Calculated properties

Task: estimate the the study of a defect (r²SCAN+rVV10, against HSE06's band edges) result for N_i in Cs2In2Sb3 (P21/c, no. 14).
Answer: mid-gap defect formation energy in the most favourable chemical-potential limit 2.70 eV and ΔEf of the interstitial (EF at mid-gap, μ of the pure element) 1.67 eV

Q: What does DFT-HSE06 give for BaSiF6 (R-3m, no. 166)?
A: The computed band gap is 10.2 eV.

Q: What does DFT-r2SCAN give for BiMnVO5 (P-1, no. 2)?
A: The volume per atom is 14 A^3/atom.

Task: estimate the DFT-r2SCAN result for Pr3InC (Pm-3m, no. 221).
Answer: volume per atom 28 A^3/atom

Q: What does derived from HSE06, and from the study of doping limits (r²SCAN, against HSE06's band edges) give for YAlSe3 (Pm, no. 6)?
A: The width of the Fermi-level window between the doping limits is 2.30 eV.

Task: estimate the PBE0 result for Ba7Eu(O2)8 (Cm, no. 8) (remark: the magnetic order is undecided).
Answer: magnetic moment per atom 0.3 μB per atom

Q: What does r²SCAN+rVV10 (on a learned potential's structures, which DFT didn't relax again where its forces were small, with any size correction from that potential's own relaxations) give for tetragonal Zn2TiO4?
A: The oxygen vacancy migration energy for three-dimensional diffusion is 1.10 eV.

Q: What does DFT-r2SCAN give for Ca4Mn2O7 (Cmce)?
A: The magnetic moment per atom is 0.0 μB per atom.